DFT results

Calculations on a freestanding sheet of SnZrS2Se2 in Pm (1-layer-thick film) with r²SCAN+D3(BJ) (remark: doubtful) yield an E_vac − E_VBM of 6.4 eV.
Calculations on NiCoGeSi3 in R3m with DFT-PBE yield a lattice parameter a of 3.861 Å and a length of lattice vector c of 19.02 Å.
With MACE-MPA-0 (machine-learned potential), we obtain for AgAl in P4/mmm a Voigt–Reuss–Hill shear modulus of 13.84 GPa, a modulus of elasticity (Hill average) of 39.16 GPa, a ΔE_mix vs. Fm-3m Al and Fm-3m Ag of -16.88 meV atom⁻¹, a ν (Hill average) of 0.415, a longitudinal sound velocity v_l (polycrystalline) of 3.774 km s⁻¹ and a transverse sound velocity v_t of the polycrystalline aggregate of 1.440 km s⁻¹.
Calculations on a freestanding sheet of PtPdCl4 in Pc (2-layer stack) with HSE06@PBE yield a calculated minimum vertical band gap of 2.499 eV.
With hybrid DFT (HSE06), we obtain for Sb substituting for Se in a sheet of Sn2PtS4Se2 (1 in 6) a calculated largest spacing between adjacent energy levels near the Fermi level of 1.195 eV, a calculated E_LUMO − E_HOMO of 0.335 eV and a highest spin moment of any atom of 0.229 μ_B.
Calculations on AuPdPtNi in Cm with revPBE (remark: doubtful: it includes the strain energy of another functional's geometry) yield a ΔH_f of 0.1 eV per atom.
When undoped BaS (rock salt, Fm-3m) is measured, the band gap is 3.8 eV (indirect). With r²SCAN+rVV10, we obtain for La substituting for Ba in rock-salt BaS in Fm-3m (25% La) a calculated largest spacing between adjacent energy levels near the Fermi level of 1.787 eV and a calculated E_LUMO − E_HOMO of 0.000 eV.
With DFT (r2SCAN), we obtain for vanadium at the W position (site 2 of 3) in Al2W3TiC2 in P3m1 (substitution level 1/12) a ΔE_sub of -1.5 eV.
Calculations on a freestanding sheet of Hf3SSe5 in R3 (1-layer-thick film) with optB88-vdW yield an electron affinity χ of 5.2 eV.
With Stillinger-Weber (force field), we obtain for Zn2HgSe3 in Imm2 a volume per atom of 24 Å3/atom.
Calculations on Ge at the P position in Al3PAs2 in P3m1 (in-plane biaxial strain of +1.2%, (0001) orientation (pseudocubic {111}), 1-in-4 substitution) with DFT (LDA) yield a calculated largest spacing between adjacent energy levels near the Fermi level of 1.065 eV and a calculated E_LUMO − E_HOMO of 0.000 eV.
With DFT (LDA), we obtain for the (11-20) surface of InAlPSb in R3m (8.4 Å film) a surface energy σ of 0.5 J/m2.